Relaxed structures from a DFT study of interstitial H near the interface of pseudomorphic Al0.5Ga0.5N on GaN(0001)

They can include metastable forms and reference structures, such as a clean host or a free molecule. Learned potentials proposed many of the starting structures, and made any amorphous part.

A periodic cell (Al40Ga120HN160, charge +1), relaxed in HSE06:
321
Lattice="12.7344 0 0 0 11.0283 0 0 0 25.6158" pbc="T T T"
N 0.002 1.839 0.734
N 3.181 1.837 0.689
N 6.368 1.839 0.731
N 9.549 1.837 0.687
N 1.589 4.594 0.69
N 4.776 4.596 0.734
N 7.956 4.594 0.687
N 11.144 4.596 0.734
N 3.185 7.353 0.734
N 6.364 7.351 0.687
N 9.553 7.353 0.732
N 12.732 7.35 0.69
N 1.593 10.11 0.736
N 4.773 10.108 0.687
N 7.96 10.11 0.728
N 11.14 10.108 0.688
Ga 4.77 0.916 1.336
Ga 7.963 0.921 1.347
Ga 11.137 0.916 1.336
Ga 3.178 3.673 1.339
Ga 6.371 3.679 1.35
Ga 9.546 3.673 1.336
Ga 1.586 6.429 1.339
Ga 7.953 6.43 1.334
Ga 6.362 9.188 1.334
Ga 9.554 9.193 1.347
Ga 12.728 9.186 1.337
Ga 1.596 0.923 1.352
Ga 0.005 3.679 1.352
Ga 4.78 6.436 1.352
Ga 11.147 6.436 1.352
Ga 3.189 9.192 1.351
N 1.593 0.922 3.311
N 4.772 0.919 3.299
N 7.96 0.919 3.303
N 11.142 0.919 3.299
N 0.003 3.678 3.311
N 3.18 3.676 3.303
N 6.367 3.678 3.307
N 9.55 3.675 3.299
N 1.59 6.43 3.303
N 4.776 6.433 3.311
N 7.957 6.432 3.295
N 11.145 6.433 3.311
N 3.185 9.189 3.308
N 6.365 9.189 3.295
N 9.552 9.192 3.303
N 12.732 9.187 3.3
Ga 3.185 1.84 3.935
Ga 6.367 1.837 3.924
Ga 9.55 1.838 3.928
Ga 12.732 1.839 3.931
Ga 1.592 4.595 3.938
Ga 4.773 4.593 3.931
Ga 7.96 4.597 3.928
Ga 11.142 4.593 3.931
Ga 0.002 7.352 3.935
Ga 3.181 7.351 3.931
Ga 6.369 7.354 3.928
Ga 9.548 7.353 3.925
Ga 1.591 10.108 3.924
Ga 4.777 10.109 3.928
Ga 7.958 10.109 3.926
Ga 11.142 10.109 3.928
N 3.185 1.843 5.9
N 6.369 1.837 5.885
N 9.549 1.837 5.887
N 12.733 1.842 5.898
N 1.592 4.595 5.906
N 4.772 4.592 5.898
N 7.959 4.597 5.887
N 11.145 4.592 5.898
N 0.004 7.351 5.9
N 3.179 7.35 5.899
N 6.369 7.354 5.887
N 9.549 7.353 5.886
N 1.591 10.109 5.884
N 4.777 10.109 5.887
N 7.959 10.109 5.888
N 11.141 10.109 5.888
Ga 1.591 0.916 6.509
Ga 4.781 0.917 6.511
Ga 7.959 0.917 6.516
Ga 11.137 0.918 6.511
Ga 0.002 3.678 6.529
Ga 3.182 3.678 6.53
Ga 6.371 3.673 6.51
Ga 9.547 3.673 6.511
Ga 1.592 6.43 6.53
Ga 4.78 6.435 6.509
Ga 7.959 6.434 6.515
Ga 11.137 6.435 6.51
Ga -0.001 9.195 6.511
Ga 3.184 9.195 6.51
Ga 6.369 9.191 6.515
Ga 9.548 9.19 6.515
N 1.591 0.912 8.471
N 4.783 0.917 8.47
N 7.959 0.918 8.48
N 11.135 0.917 8.471
N 0.006 3.68 8.518
N 3.177 3.68 8.516
N 6.373 3.672 8.472
N 9.546 3.672 8.471
N 1.592 6.426 8.516
N 4.783 6.437 8.471
N 7.959 6.432 8.476
N 11.134 6.437 8.471
N 3.185 9.198 8.473
N 6.37 9.19 8.476
N 9.548 9.19 8.479
N 12.732 9.198 8.471
Ga 3.188 1.816 9.084
Ga 6.37 1.836 9.108
Ga 9.548 1.838 9.106
Ga 12.729 1.816 9.089
Ga 1.593 4.596 9.137
Ga 4.796 4.603 9.087
Ga 7.96 4.596 9.103
Ga 11.121 4.603 9.089
Ga 3.202 7.365 9.087
Ga 6.375 7.356 9.106
Ga 9.543 7.355 9.109
Ga 12.716 7.366 9.084
Ga 1.59 10.105 9.106
Ga 4.783 10.11 9.103
Ga 7.958 10.11 9.111
Ga 11.137 10.11 9.103
N 3.195 1.799 11.041
N 12.723 1.799 11.049
N 4.809 4.607 11.046
N 11.106 4.606 11.048
N 3.211 7.377 11.046
N 12.706 7.379 11.041
N 6.367 1.839 11.073
N 9.551 1.842 11.068
N 7.962 4.601 11.063
N 6.374 7.354 11.066
N 9.545 7.352 11.072
N 1.589 10.104 11.072
N 4.788 10.108 11.063
N 7.957 10.108 11.074
N 11.134 10.109 11.064
N 1.596 4.597 11.258
Ga 3.299 3.606 11.623
Ga 12.621 3.611 11.621
Ga 1.589 6.569 11.623
Ga 1.593 0.911 11.698
Ga 4.792 0.901 11.713
Ga 7.961 0.917 11.702
Ga 11.122 0.902 11.714
Ga 6.39 3.675 11.702
Ga 9.529 3.673 11.714
Ga 4.789 6.441 11.697
Ga 7.957 6.433 11.713
Ga 11.133 6.44 11.699
Ga 3.198 9.212 11.7
Ga 6.371 9.186 11.713
Ga 9.546 9.189 11.702
Ga 12.719 9.209 11.712
Al 1.598 4.599 13.381
N 3.18 3.645 13.611
N 0.004 3.678 13.595
N 1.563 6.446 13.611
N 1.622 0.942 13.651
N 4.743 0.902 13.678
N 7.989 0.937 13.656
N 11.115 0.903 13.68
N 6.396 3.696 13.655
N 9.523 3.661 13.68
N 4.802 6.449 13.651
N 7.929 6.415 13.68
N 11.178 6.448 13.652
N 3.214 9.207 13.654
N 6.336 9.172 13.68
N 9.582 9.207 13.656
N 12.704 9.172 13.678
Ga 0.005 1.841 14.278
Al 3.18 1.839 14.259
Ga 6.371 1.839 14.278
Al 9.549 1.837 14.265
Ga 4.777 4.6 14.275
Al 7.958 4.596 14.266
Ga 11.148 4.599 14.278
Al -0.001 7.349 14.259
Ga 3.188 7.352 14.274
Al 6.367 7.352 14.265
Ga 9.553 7.354 14.279
Ga 1.594 10.111 14.278
Al 4.776 10.108 14.265
Ga 7.961 10.11 14.279
Al 11.139 10.107 14.266
H 1.569 4.583 15.401
N 3.15 1.828 16.155
N 9.517 1.819 16.16
N 0.025 1.86 16.234
N 6.394 1.855 16.235
N 4.798 4.608 16.23
N 7.925 4.577 16.159
N 11.175 4.606 16.234
N 6.33 7.33 16.159
N 12.71 7.33 16.156
N 3.206 7.368 16.23
N 9.583 7.365 16.235
N 1.62 10.131 16.234
N 4.742 10.09 16.159
N 7.987 10.124 16.235
N 11.109 10.088 16.159
N 1.557 4.576 16.407
Al 1.596 0.926 16.808
Ga 4.769 0.91 16.809
Al 7.963 0.92 16.804
Ga 11.127 0.908 16.81
Al 6.376 3.678 16.804
Ga 9.534 3.669 16.81
Al 4.779 6.436 16.807
Ga 7.949 6.428 16.809
Al 11.15 6.435 16.808
Al 3.19 9.199 16.804
Ga 6.358 9.183 16.809
Al 9.555 9.191 16.804
Ga 12.723 9.19 16.81
Ga 3.223 3.642 16.867
Al 12.687 3.649 16.869
Ga 1.582 6.485 16.867
N 1.625 0.941 18.7
N 7.991 0.939 18.696
N 0.021 3.688 18.739
N 6.399 3.697 18.696
N 4.806 6.451 18.698
N 11.179 6.451 18.7
N 3.217 9.209 18.696
N 9.584 9.208 18.696
N 4.741 0.9 18.765
N 11.11 0.899 18.766
N 3.16 3.652 18.802
N 9.517 3.658 18.766
N 1.56 6.425 18.802
N 7.926 6.414 18.765
N 6.334 9.171 18.765
N 12.701 9.171 18.766
Ga 6.375 1.843 19.341
Al 9.543 1.834 19.34
Al 7.951 4.591 19.34
Al 6.361 7.349 19.34
Ga 9.557 7.357 19.341
Ga 1.599 10.113 19.343
Al 4.77 10.105 19.34
Ga 7.966 10.113 19.34
Al 11.134 10.104 19.34
Ga 0.005 1.831 19.361
Al 3.178 1.826 19.358
Al 1.584 4.591 19.361
Ga 4.791 4.603 19.359
Ga 11.139 4.603 19.361
Ga 3.198 7.363 19.359
Al 12.722 7.354 19.358
N 3.147 1.813 21.242
N 9.515 1.818 21.23
N 1.556 4.575 21.245
N 7.923 4.574 21.23
N 6.331 7.331 21.23
N 12.695 7.333 21.242
N 4.739 10.088 21.23
N 11.106 10.088 21.23
N 0.029 1.851 21.312
N 6.396 1.856 21.299
N 4.807 4.614 21.311
N 11.168 4.614 21.312
N 3.216 7.371 21.311
N 9.58 7.369 21.299
N 1.621 10.126 21.301
N 7.988 10.126 21.298
Al 1.596 0.918 21.882
Ga 4.767 0.911 21.876
Al 7.963 0.922 21.871
Ga 11.128 0.911 21.876
Al 0.003 3.678 21.88
Ga 3.174 3.668 21.879
Al 6.373 3.678 21.877
Ga 9.537 3.669 21.876
Ga 1.58 6.429 21.879
Al 4.782 6.437 21.88
Ga 7.947 6.427 21.871
Al 11.144 6.438 21.881
Al 3.189 9.195 21.878
Ga 6.356 9.184 21.87
Al 9.555 9.193 21.872
Ga 12.722 9.186 21.877
N 1.626 0.938 23.773
N 4.742 0.899 23.831
N 7.993 0.939 23.765
N 11.107 0.899 23.831
N 0.034 3.696 23.771
N 3.15 3.656 23.834
N 6.402 3.696 23.769
N 9.515 3.656 23.831
N 1.557 6.414 23.834
N 7.924 6.413 23.828
N 4.81 6.454 23.771
N 11.176 6.454 23.772
N 3.218 9.211 23.77
N 6.332 9.17 23.827
N 9.585 9.21 23.765
N 12.7 9.171 23.832
Ga 0.004 1.841 24.398
Al 3.18 1.835 24.407
Ga 6.373 1.841 24.396
Al 9.546 1.835 24.405
Al 1.587 4.593 24.407
Ga 4.781 4.598 24.398
Al 7.955 4.593 24.405
Ga 11.147 4.598 24.398
Ga 3.189 7.356 24.398
Al 6.363 7.35 24.405
Ga 9.555 7.356 24.396
Al 12.73 7.35 24.407
Ga 1.597 10.112 24.4
Al 4.772 10.107 24.405
Ga 7.964 10.112 24.392
Al 11.137 10.107 24.405

A periodic cell (Al40Ga120HN160, net moment 1 μB), relaxed in HSE06:
321
Lattice="12.7344 0 0 0 11.0283 0 0 0 25.6158" pbc="T T T"
N 3.178 1.838 0.678
N 6.366 1.84 0.723
N 9.546 1.838 0.679
N 12.733 1.84 0.723
N 1.586 4.595 0.679
N 4.774 4.597 0.723
N 7.954 4.595 0.678
N 11.141 4.598 0.723
N 3.182 7.354 0.723
N 6.362 7.352 0.679
N 9.55 7.354 0.723
N 12.729 7.352 0.679
N 1.59 10.112 0.723
N 4.77 10.109 0.679
N 7.958 10.112 0.723
N 11.137 10.109 0.679
Ga 1.593 0.923 1.345
Ga 4.767 0.917 1.331
Ga 7.961 0.923 1.345
Ga 11.134 0.917 1.331
Ga 0.002 3.68 1.345
Ga 3.175 3.674 1.331
Ga 6.369 3.68 1.345
Ga 9.542 3.674 1.331
Ga 1.583 6.431 1.331
Ga 4.777 6.437 1.344
Ga 7.951 6.431 1.331
Ga 11.144 6.437 1.345
Ga 3.185 9.194 1.345
Ga 6.359 9.189 1.331
Ga 9.552 9.194 1.345
Ga 12.726 9.189 1.331
N 1.59 0.921 3.3
N 4.77 0.919 3.292
N 7.957 0.921 3.3
N 11.137 0.919 3.292
N 3.178 3.676 3.292
N 6.366 3.678 3.3
N 9.546 3.676 3.292
N 12.733 3.678 3.3
N 1.586 6.433 3.292
N 4.774 6.435 3.3
N 7.954 6.433 3.292
N 11.141 6.436 3.3
N 3.182 9.193 3.3
N 6.362 9.19 3.292
N 9.549 9.193 3.3
N 12.729 9.19 3.292
Ga 3.181 1.84 3.93
Ga 6.363 1.839 3.927
Ga 9.549 1.84 3.931
Ga 12.73 1.839 3.927
Ga 1.589 4.597 3.93
Ga 4.771 4.596 3.927
Ga 7.957 4.597 3.93
Ga 11.138 4.596 3.927
Ga 3.179 7.353 3.927
Ga 6.365 7.354 3.93
Ga 9.547 7.353 3.928
Ga 12.732 7.354 3.931
Ga 1.587 10.11 3.927
Ga 4.773 10.111 3.93
Ga 7.955 10.11 3.927
Ga 11.14 10.111 3.931
N 3.18 1.839 5.888
N 6.364 1.839 5.886
N 9.548 1.839 5.888
N 12.73 1.839 5.886
N 1.588 4.597 5.888
N 4.772 4.596 5.886
N 7.956 4.597 5.888
N 11.139 4.596 5.886
N 3.18 7.353 5.886
N 6.364 7.353 5.888
N 9.547 7.353 5.887
N 12.731 7.354 5.888
N 1.588 10.11 5.886
N 4.772 10.11 5.888
N 7.956 10.11 5.886
N 11.14 10.111 5.889
Ga 1.587 0.92 6.52
Ga 4.772 0.92 6.52
Ga 7.956 0.92 6.52
Ga 11.14 0.92 6.522
Ga 3.18 3.678 6.52
Ga 6.364 3.677 6.519
Ga 9.548 3.677 6.52
Ga 12.73 3.677 6.52
Ga 1.588 6.435 6.52
Ga 4.771 6.435 6.52
Ga 7.956 6.435 6.52
Ga 11.139 6.434 6.521
Ga 3.179 9.191 6.52
Ga 6.365 9.191 6.52
Ga 9.547 9.191 6.521
Ga 12.731 9.192 6.522
N 1.587 0.919 8.48
N 4.772 0.919 8.477
N 7.956 0.919 8.48
N 11.139 0.92 8.479
N 3.179 3.678 8.477
N 6.364 3.677 8.479
N 9.548 3.677 8.477
N 12.729 3.676 8.479
N 1.588 6.436 8.477
N 4.771 6.435 8.479
N 7.956 6.435 8.477
N 11.139 6.434 8.481
N 3.178 9.19 8.479
N 6.365 9.191 8.477
N 9.547 9.191 8.481
N 12.731 9.192 8.479
Ga 3.181 1.839 9.108
Ga 6.363 1.838 9.111
Ga 9.549 1.84 9.112
Ga 12.73 1.838 9.115
Ga 1.587 4.598 9.107
Ga 4.771 4.596 9.111
Ga 7.958 4.598 9.108
Ga 11.138 4.596 9.114
Ga 3.179 7.352 9.114
Ga 6.365 7.353 9.111
Ga 9.546 7.353 9.115
Ga 12.732 7.354 9.112
Ga 1.587 10.11 9.115
Ga 4.773 10.108 9.108
Ga 7.954 10.11 9.114
Ga 11.14 10.111 9.113
N 3.183 1.84 11.064
N 6.362 1.837 11.07
N 9.55 1.84 11.07
N 12.73 1.838 11.076
N 1.585 4.6 11.062
N 4.769 4.595 11.07
N 7.961 4.599 11.063
N 11.136 4.595 11.075
N 3.177 7.35 11.075
N 6.366 7.353 11.069
N 9.545 7.353 11.075
N 12.732 7.356 11.069
N 1.587 10.11 11.076
N 4.774 10.105 11.063
N 7.953 10.109 11.075
N 11.141 10.112 11.07
Ga 1.593 0.923 11.704
Ga 4.77 0.913 11.7
Ga 7.957 0.921 11.701
Ga 11.137 0.919 11.713
Ga 3.173 3.678 11.699
Ga 6.368 3.68 11.691
Ga 9.545 3.676 11.712
Ga 12.732 3.679 11.701
Ga 1.585 6.433 11.711
Ga 4.773 6.434 11.701
Ga 7.954 6.433 11.712
Ga 11.141 6.436 11.701
Ga 3.182 9.191 11.701
Ga 6.361 9.188 11.711
Ga 9.549 9.193 11.702
Ga 12.729 9.191 11.713
N 6.411 3.704 13.638
N 1.626 0.942 13.66
N 4.743 0.876 13.658
N 7.986 0.938 13.657
N 11.111 0.904 13.681
N 0.023 3.696 13.657
N 3.128 3.673 13.658
N 9.52 3.66 13.68
N 1.554 6.42 13.68
N 7.928 6.418 13.68
N 4.802 6.45 13.657
N 11.169 6.453 13.657
N 3.209 9.204 13.657
N 6.336 9.169 13.68
N 9.579 9.211 13.657
N 12.701 9.177 13.681
Ga 0.003 1.841 14.275
Al 3.195 1.847 14.262
Ga 6.362 1.842 14.269
Al 9.547 1.839 14.262
Al 1.579 4.6 14.259
Ga 4.774 4.591 14.269
Al 7.96 4.598 14.259
Ga 11.141 4.599 14.275
Al 6.364 7.35 14.262
Ga 3.181 7.352 14.275
Ga 9.551 7.357 14.275
Al 12.728 7.356 14.262
Ga 1.593 10.115 14.275
Al 4.771 10.1 14.259
Ga 7.958 10.112 14.275
Al 11.139 10.111 14.262
H 4.735 2.742 15.133
N 3.132 1.812 16.179
N 9.517 1.82 16.159
N 0.022 1.856 16.235
N 1.554 4.578 16.158
N 7.923 4.577 16.158
N 11.167 4.612 16.235
N 6.333 7.337 16.16
N 12.697 7.334 16.159
N 3.206 7.373 16.235
N 9.576 7.369 16.234
N 1.614 10.125 16.235
N 4.739 10.09 16.158
N 7.987 10.124 16.234
N 11.107 10.091 16.16
N 6.406 1.846 16.25
N 4.799 4.63 16.251
Al 1.579 0.915 16.806
Ga 4.763 0.906 16.813
Al 7.973 0.916 16.804
Ga 11.13 0.914 16.803
Al 0 3.68 16.799
Ga 3.163 3.677 16.813
Al 6.372 3.682 16.805
Ga 9.538 3.671 16.803
Ga 1.578 6.43 16.803
Ga 7.946 6.429 16.803
Al 11.144 6.436 16.798
Al 4.777 6.452 16.804
Al 3.183 9.196 16.799
Ga 6.357 9.187 16.803
Al 9.554 9.192 16.799
Ga 12.72 9.183 16.803
N 1.618 0.938 18.699
N 7.993 0.938 18.698
N 0.03 3.697 18.694
N 6.398 3.697 18.697
N 4.806 6.458 18.698
N 11.173 6.453 18.693
N 3.213 9.212 18.694
N 9.582 9.21 18.694
N 4.74 0.9 18.768
N 11.107 0.901 18.763
N 3.147 3.66 18.768
N 9.515 3.658 18.763
N 1.556 6.416 18.763
N 7.924 6.416 18.763
N 6.333 9.174 18.763
N 12.698 9.172 18.763
Ga 0.003 1.845 19.335
Al 3.172 1.835 19.333
Ga 6.374 1.843 19.333
Al 9.543 1.836 19.334
Al 1.581 4.594 19.334
Ga 4.78 4.603 19.333
Al 7.951 4.593 19.333
Ga 11.147 4.601 19.332
Al 12.724 7.35 19.332
Ga 3.187 7.36 19.334
Al 6.359 7.351 19.334
Ga 9.556 7.357 19.332
Ga 1.595 10.113 19.335
Al 4.766 10.105 19.334
Ga 7.965 10.113 19.334
Al 11.133 10.107 19.332
N 3.145 1.819 21.225
N 9.513 1.819 21.226
N 1.553 4.576 21.226
N 7.921 4.576 21.225
N 6.33 7.333 21.226
N 12.696 7.333 21.224
N 4.737 10.089 21.226
N 11.104 10.09 21.224
N 0.026 1.857 21.295
N 6.395 1.857 21.294
N 4.802 4.614 21.294
N 11.169 4.614 21.294
N 3.21 7.371 21.295
N 9.578 7.371 21.294
N 1.618 10.127 21.295
N 7.986 10.127 21.295
Al 1.593 0.923 21.864
Ga 4.762 0.914 21.862
Al 7.961 0.923 21.864
Ga 11.129 0.914 21.863
Al 0.001 3.681 21.864
Ga 3.17 3.672 21.862
Al 6.369 3.68 21.863
Ga 9.538 3.672 21.863
Ga 1.578 6.429 21.863
Al 4.777 6.438 21.864
Ga 7.946 6.429 21.863
Al 11.144 6.437 21.863
Al 3.185 9.194 21.865
Ga 6.354 9.185 21.863
Al 9.553 9.194 21.864
Ga 12.72 9.185 21.863
N 1.623 0.941 23.759
N 4.738 0.901 23.82
N 7.991 0.941 23.759
N 11.105 0.9 23.821
N 0.032 3.698 23.759
N 3.146 3.658 23.82
N 6.399 3.698 23.758
N 9.514 3.658 23.821
N 1.554 6.415 23.821
N 7.922 6.415 23.821
N 4.807 6.455 23.759
N 11.174 6.455 23.758
N 3.215 9.212 23.759
N 6.33 9.172 23.821
N 9.583 9.212 23.759
N 12.697 9.172 23.821
Ga 0.002 1.842 24.387
Al 3.177 1.837 24.395
Ga 6.369 1.842 24.387
Al 9.544 1.837 24.396
Al 1.585 4.594 24.396
Ga 4.777 4.599 24.387
Al 7.952 4.594 24.396
Ga 11.145 4.6 24.387
Ga 3.186 7.356 24.387
Al 6.36 7.351 24.396
Ga 9.553 7.356 24.387
Al 12.727 7.351 24.396
Ga 1.594 10.114 24.387
Al 4.769 10.108 24.396
Ga 7.961 10.114 24.387
Al 11.136 10.108 24.396

A periodic cell (Al40Ga120HN160, net moment 1 μB), relaxed in HSE06:
321
Lattice="12.7344 0 0 0 11.0283 0 0 0 25.6158" pbc="T T T"
N 0.002 1.839 0.728
N 3.182 1.837 0.684
N 6.369 1.839 0.729
N 9.549 1.837 0.684
N 1.59 4.594 0.684
N 4.777 4.596 0.729
N 7.957 4.594 0.684
N 11.145 4.596 0.729
N 3.185 7.354 0.729
N 6.365 7.351 0.684
N 9.553 7.353 0.729
N 12.732 7.351 0.685
N 1.594 10.111 0.728
N 4.774 10.108 0.685
N 7.961 10.111 0.73
N 11.14 10.109 0.684
Ga 1.596 0.923 1.35
Ga 4.77 0.917 1.337
Ga 11.138 0.917 1.336
Ga 3.179 3.673 1.336
Ga 6.372 3.679 1.35
Ga 9.546 3.673 1.336
Ga 1.587 6.43 1.336
Ga 4.78 6.437 1.349
Ga 7.954 6.431 1.336
Ga 11.147 6.436 1.349
Ga 3.188 9.194 1.35
Ga 6.362 9.188 1.337
Ga 9.556 9.194 1.35
Ga 12.729 9.189 1.335
Ga 7.964 0.923 1.35
Ga 0.005 3.679 1.35
N 1.593 0.925 3.304
N 4.773 0.923 3.297
N 7.96 0.925 3.305
N 11.141 0.923 3.296
N 0.001 3.682 3.305
N 3.181 3.679 3.297
N 6.369 3.681 3.304
N 9.548 3.679 3.297
N 1.59 6.437 3.296
N 4.777 6.439 3.303
N 7.956 6.437 3.295
N 11.143 6.439 3.304
N 3.185 9.198 3.304
N 6.365 9.194 3.297
N 9.552 9.197 3.304
N 12.732 9.196 3.295
Ga 3.184 1.842 3.935
Ga 6.366 1.842 3.933
Ga 9.551 1.842 3.935
Ga 12.733 1.842 3.932
Ga 1.593 4.601 3.934
Ga 4.775 4.6 3.929
Ga 7.959 4.601 3.933
Ga 11.141 4.6 3.931
Ga 0.001 7.36 3.93
Ga 3.184 7.358 3.929
Ga 6.368 7.358 3.935
Ga 9.548 7.358 3.929
Ga 1.59 10.115 3.932
Ga 4.776 10.115 3.936
Ga 7.957 10.114 3.932
Ga 11.143 10.116 3.936
N -0.001 1.847 5.892
N 3.183 1.845 5.891
N 6.366 1.847 5.892
N 9.551 1.845 5.891
N 1.593 4.605 5.892
N 4.776 4.605 5.887
N 7.957 4.605 5.889
N 11.14 4.605 5.89
N 0 7.365 5.885
N 3.186 7.364 5.887
N 6.367 7.362 5.892
N 9.547 7.364 5.887
N 1.591 10.12 5.892
N 4.776 10.12 5.893
N 7.957 10.119 5.891
N 11.142 10.12 5.893
Ga 1.59 0.929 6.528
Ga 4.775 0.929 6.527
Ga 7.957 0.928 6.526
Ga 11.143 0.929 6.528
Ga -0.001 3.686 6.522
Ga 3.187 3.683 6.517
Ga 6.366 3.685 6.524
Ga 9.546 3.683 6.517
Ga 1.592 6.449 6.514
Ga 4.775 6.442 6.522
Ga 7.958 6.442 6.523
Ga 11.141 6.448 6.514
Ga 0 9.201 6.524
Ga 3.183 9.202 6.524
Ga 6.367 9.2 6.526
Ga 9.549 9.201 6.524
N 1.587 0.934 8.491
N 4.773 0.933 8.485
N 7.957 0.932 8.487
N 11.144 0.934 8.488
N 3.191 3.683 8.471
N 6.366 3.687 8.484
N 9.541 3.683 8.471
N 12.733 3.695 8.484
N 4.775 6.445 8.482
N 7.957 6.444 8.479
N 1.593 6.459 8.466
N 11.139 6.458 8.469
N -0.001 9.205 8.481
N 3.183 9.208 8.484
N 6.366 9.203 8.483
N 9.548 9.207 8.483
Ga 6.364 1.849 9.12
Ga 3.182 1.851 9.12
Ga 9.551 1.85 9.118
Ga 12.731 1.855 9.127
Ga 1.609 4.622 9.08
Ga 4.775 4.606 9.116
Ga 7.957 4.607 9.113
Ga 11.124 4.62 9.084
Ga 0 7.367 9.111
Ga 3.185 7.369 9.112
Ga 6.367 7.365 9.115
Ga 9.545 7.368 9.112
Ga 1.589 10.122 9.121
Ga 4.777 10.124 9.117
Ga 7.955 10.122 9.12
Ga 11.143 10.122 9.117
N 1.628 4.64 11.02
N 11.104 4.636 11.028
N 6.362 1.848 11.081
N 3.177 1.851 11.082
N 9.555 1.85 11.079
N 12.728 1.882 11.105
N 4.775 4.605 11.077
N 7.957 4.607 11.071
N 0.002 7.366 11.07
N 3.192 7.375 11.069
N 6.369 7.367 11.072
N 9.537 7.372 11.069
N 1.585 10.123 11.081
N 4.78 10.129 11.074
N 7.952 10.125 11.08
N 11.145 10.122 11.073
Ga 0.001 3.774 11.59
Ga 1.584 0.934 11.724
Ga 4.769 0.933 11.723
Ga 7.959 0.934 11.711
Ga 11.141 0.927 11.73
Ga 3.178 3.691 11.707
Ga 6.368 3.688 11.704
Ga 9.549 3.689 11.706
Ga 4.778 6.447 11.702
Ga 7.954 6.442 11.713
Ga 1.602 6.463 11.71
Ga 11.132 6.463 11.699
Ga 3.19 9.21 11.703
Ga 6.364 9.202 11.719
Ga 9.545 9.206 11.704
Ga 12.73 9.2 11.719
N 0.041 4.203 13.47
N 11.047 0.797 13.69
N 1.655 0.856 13.676
N 4.742 0.917 13.692
N 7.983 0.95 13.667
N 3.14 3.67 13.681
N 6.397 3.695 13.66
N 9.531 3.662 13.68
N 4.819 6.448 13.659
N 7.919 6.409 13.683
N 1.614 6.514 13.681
N 11.133 6.533 13.655
N 3.251 9.212 13.656
N 6.336 9.178 13.689
N 9.541 9.198 13.658
N 12.702 9.174 13.691
H 0.041 3.206 13.817
Al 3.166 1.836 14.278
Ga 6.366 1.846 14.283
Al 9.557 1.83 14.276
Ga 4.784 4.596 14.278
Al 7.954 4.59 14.264
Al 1.655 4.72 14.258
Ga 11.091 4.697 14.271
Al 0 7.363 14.262
Ga 3.23 7.384 14.287
Al 6.368 7.353 14.267
Ga 9.516 7.37 14.286
Al 11.104 10.042 14.277
Ga 1.624 10.051 14.292
Al 4.784 10.124 14.272
Ga 7.952 10.124 14.284
Ga 12.711 1.529 14.407
N 1.557 4.566 16.145
N 3.144 1.806 16.176
N 6.395 1.849 16.244
N 9.52 1.805 16.174
N 4.803 4.601 16.238
N 7.928 4.564 16.162
N 11.175 4.598 16.224
N 6.335 7.326 16.166
N 12.702 7.319 16.162
N 3.222 7.358 16.248
N 9.572 7.354 16.247
N 4.745 10.085 16.171
N 7.986 10.119 16.246
N 11.101 10.057 16.177
N 0.026 1.763 16.341
N 1.629 10.094 16.253
Al 1.619 0.879 16.85
Ga 4.768 0.908 16.814
Al 7.96 0.914 16.81
Al 0.005 3.64 16.782
Ga 3.171 3.66 16.807
Al 6.372 3.67 16.806
Ga 9.544 3.658 16.807
Ga 1.582 6.42 16.81
Al 4.785 6.425 16.808
Ga 7.946 6.414 16.812
Al 11.149 6.425 16.806
Al 3.199 9.176 16.819
Ga 6.358 9.177 16.812
Al 9.545 9.173 16.818
Ga 12.725 9.167 16.819
Ga 11.103 0.869 16.855
N 1.641 0.915 18.733
N 7.991 0.929 18.704
N 0.035 3.679 18.685
N 6.402 3.686 18.701
N 4.812 6.441 18.702
N 11.177 6.44 18.699
N 3.222 9.196 18.71
N 9.581 9.195 18.71
N 4.747 0.891 18.774
N 11.098 0.879 18.802
N 3.151 3.647 18.767
N 9.521 3.646 18.767
N 1.561 6.402 18.768
N 7.926 6.402 18.771
N 6.336 9.162 18.772
N 12.702 9.158 18.778
Ga 0.01 1.826 19.334
Al 3.185 1.825 19.349
Ga 6.376 1.834 19.342
Al 9.539 1.825 19.35
Al 1.584 4.577 19.334
Ga 4.784 4.589 19.34
Al 7.954 4.581 19.339
Ga 11.155 4.585 19.335
Ga 3.195 7.342 19.342
Al 6.362 7.339 19.341
Ga 9.558 7.342 19.342
Al 12.729 7.335 19.341
Al 4.772 10.097 19.344
Ga 7.966 10.105 19.344
Ga 1.603 10.092 19.355
Al 11.134 10.085 19.355
N 3.152 1.812 21.239
N 9.513 1.812 21.239
N 1.556 4.565 21.227
N 7.925 4.567 21.231
N 6.333 7.324 21.233
N 12.7 7.321 21.232
N 4.741 10.082 21.235
N 11.108 10.076 21.242
N 0.031 1.847 21.299
N 6.398 1.849 21.303
N 4.806 4.605 21.3
N 11.174 4.603 21.297
N 3.215 7.36 21.302
N 9.581 7.36 21.302
N 1.623 10.114 21.311
N 7.99 10.12 21.304
Al 1.598 0.914 21.87
Ga 4.767 0.906 21.873
Al 7.963 0.915 21.874
Ga 11.133 0.905 21.868
Al 0.006 3.67 21.869
Ga 3.174 3.665 21.87
Al 6.373 3.672 21.871
Ga 9.541 3.664 21.87
Ga 1.582 6.417 21.869
Al 4.782 6.428 21.871
Ga 7.949 6.419 21.869
Al 11.148 6.426 21.87
Al 3.191 9.184 21.874
Ga 6.358 9.177 21.871
Al 9.555 9.183 21.874
Ga 12.725 9.172 21.875
N 1.627 0.935 23.765
N 4.742 0.895 23.83
N 7.994 0.935 23.768
N 11.109 0.895 23.827
N 0.036 3.692 23.764
N 3.15 3.654 23.828
N 6.403 3.693 23.765
N 9.517 3.653 23.828
N 1.558 6.409 23.827
N 4.811 6.449 23.765
N 7.925 6.409 23.827
N 11.178 6.448 23.765
N 3.22 9.206 23.767
N 6.333 9.167 23.828
N 9.585 9.205 23.767
N 12.701 9.165 23.831
Ga 0.006 1.837 24.392
Al 3.18 1.833 24.401
Ga 6.373 1.838 24.395
Al 9.548 1.833 24.402
Al 1.588 4.589 24.402
Ga 4.781 4.595 24.393
Al 7.956 4.59 24.402
Ga 11.149 4.594 24.393
Al 6.364 7.346 24.402
Al 12.731 7.345 24.403
Ga 3.189 7.351 24.393
Ga 9.556 7.351 24.394
Ga 1.598 10.109 24.393
Al 4.772 10.103 24.404
Ga 7.964 10.108 24.395
Al 11.139 10.103 24.402
